First-principles data

Within hybrid DFT (HSE06), the carbon-fluorine pair (C_{O}–F_{O}) in alpha-alumina [R-3c, no. 167] (charge +1, spin 1, about C1 symmetry, nucleus: O with 4 Al at 1.86 to 2.09 Å, 2.56 Å from the atom with the most spin) (remark: the ground state is unsure) is found to have an isotropic ¹⁷O hyperfine coupling a of -18.9 MHz, an axial ¹⁷O hyperfine coupling b (A∥ = a + 2b) of -5.83 MHz, a quadrupole coupling eQVzz/h of ¹⁷O of 2.63 MHz, a field-gradient asymmetry η of 0.18, a net spin on the atom (in its Voronoi cell) of 0.070 electrons and a net s spin on the atom (in its PAW sphere) of 0.005 electrons. Within r²SCAN+rVV10, the etch step *ZrF4 + HCl(g) → *ZrF4-Cl + H (on 1 O), where Cl is shared with Zr (HCl splitting its H-Cl bond) on m-ZrO2(-111) with a fluorinated surface holding 18.0 F atoms per nm² (before the step the site Zr has bonds of 1.97, 1.99 and 2.24 (to O) and 2.02, 2.07, 2.16 and 2.36 Å (to F), 1.33 nm² slab cell) (remark: the product is barely a minimum; the surface is metastable, as it has a lower form) is found to have a zero-point correction to the reaction energy (from the separated reactants to the product) of 0.16 eV.